Calculated properties

Crystal & Case & Functional & Remark & Result \\
\hline
amorphous Ta2O5 & one Kr atom, at one cell's bottleneck, in a ring of 6 Ta and 6 O atoms, centred 1.67 Å from the nearest atom of the undisturbed glass, closest contact Kr to O 2.55 Å & r²SCAN+rVV10 & not checked against measurements; a learned potential made the glass; bonds of the glass change; the energy may include a settling of the glass & barrier to permeation (highest point of the easiest path through the glass, relative to the free gas) 3.43 eV; barrier to diffusion (highest point of the easiest path through the glass, relative to the lowest site) 2.91 eV; zero-point correction to the barrier to permeation 0.02 eV \\
amorphous MgSiO3 & one Ar atom, at one cell's bottleneck, in a ring of 3 Mg, 3 Si and 6 O atoms, centred 2.03 Å from the nearest atom of the undisturbed glass, closest contact Ar to O 2.60 Å & rev-vdW-DF2 on r²SCAN+rVV10 geometries & not checked against measurements; a learned potential made the glass; bonds of the glass change; one of the path's saddles is unconfirmed, so the barrier may be too low; a lower path may be missing & barrier to permeation (highest point of the easiest path through the glass, relative to the free gas) 4.01 eV; barrier to diffusion (highest point of the easiest path through the glass, relative to the lowest site) 3.54 eV \\
Nb2O5 (amorphous) & one triplet O2 molecule, at one cell's bottleneck, in a ring of 5 Nb and 5 O atoms, centred 2.16 Å from the nearest atom of the undisturbed glass, closest contact O to O 2.47 Å & r²SCAN on r²SCAN+rVV10 geometries & not checked against measurements; a learned potential made the glass; the search can miss sites where the gas takes an electron or reacts & barrier to permeation (highest point of the easiest path through the glass, relative to the free gas) 1.60 eV; barrier to diffusion (highest point of the easiest path through the glass, relative to the lowest site) 1.47 eV \\
GeS2 (amorphous) & one N2 molecule, closest guest–host pair N···S at 2.93 Å, in one cell's bottleneck centred 2.5 Å from the nearest atom of the glass without the guest & r²SCAN+rVV10 & not checked against measurements; a learned potential made the glass & barrier to permeation (highest point of the easiest path through the glass, relative to the free gas) 0.47 eV; barrier to diffusion (highest point of the easiest path through the glass, relative to the lowest site) 0.75 eV; zero-point correction to the barrier to permeation 0.03 eV \\